{"formula": "monoclinic ordered Sr₂Mg₀.₅Zn₀.₅Sb₂", "sg": "Cm", "case": "-1.5% biaxial strain in the (001) plane", "xc": "r²SCAN", "volume [Å³ per atom]": 33.0}
{"formula": "tetragonal ordered In₀.₅Al₀.₅S", "sg": "I4̄2d", "xc": "evGW0@r2SCAN", "computed band gap [eV]": 2.78}
{"formula": "cubic CoGeMnRh", "sg": "F4̄3m", "case": "+2% uniaxial strain along [111]", "xc": "r²SCAN", "computed band gap [eV]": 0.00}
{"formula": "tetragonal Ge₂NpPt₂", "sg": "I4/mmm", "xc": "HISS", "remark": "not the ground state; doubtful: it relaxed to a cell whose proportions differ from the given one's by over 8%", "computed band gap [eV]": 0.00}
{"formula": "trigonal SSe₅Ti₂V", "sg": "P3m1", "xc": "r2SCAN+D3(BJ)", "volume [Å³ per atom]": 20.8}
{"formula": "orthorhombic FeMn", "sg": "Cmmm", "xc": "GGA-PBEsol", "remark": "doubtful", "density [g/cm³]": 8.830, "mean distance to the nearest neighbour [Å]": 2.435, "lattice constant a [Å]": 3.468, "lattice constant b [Å]": 10.38, "lattice constant c [Å]": 3.473, "mean distance from the Fe site to its 12 nearest neighbours [Å]": 2.451}
{"formula": "monoclinic Ga₃Mg₂Pt₂", "sg": "C2/m", "xc": "PET-OMat-S (machine-learned potential)", "shear modulus (Hill average) [GPa]": 38.34, "Young's modulus (Hill average) [GPa]": 100.7, "Poisson's ratio (Hill average)": 0.312, "longitudinal speed of sound in a polycrystal [km/s]": 4.011, "transverse speed of sound in a polycrystal [km/s]": 2.095, "elastic Debye temperature [K]": 268.3}
{"formula": "RbKLi2Cd2Te4", "sg": "C222", "xc": "TASK", "mean electron effective mass [electron masses]": 0.27}
{"formula": "cubic Cr₅MgTe₈", "sg": "F4̄3m", "xc": "GGA-PBEsol", "formation energy [eV per atom]": -0.20}
{"formula": "orthorhombic Nb₆NiW₅", "sg": "Immm", "xc": "r²SCAN", "density [g/cm³]": 12.88, "mean distance to the nearest neighbour [Å]": 2.768, "lattice constant a [Å]": 4.537, "lattice constant b [Å]": 6.408, "lattice constant c [Å]": 13.61, "mean distance from the W site to its first shell of neighbours [Å]": 2.877}
{"formula": "rhombohedral C₂N₂NbTi₃", "sg": "R3m", "case": "-4.5% uniaxial strain along [11-20], other dimensions held", "xc": "vdW-DF-cx", "density of states within about 0.2 eV of the Fermi level [states/eV per atom]": 0.352}
{"formula": "hexagonal InYZn", "sg": "P6̄m2", "xc": "r²SCAN", "density of states within about 0.2 eV of the Fermi level [states/eV per atom]": 0.571, "mean Fermi velocity [10⁵ m/s]": 5.675, "energy relative to the C2/m structure [meV/atom]": -2.32}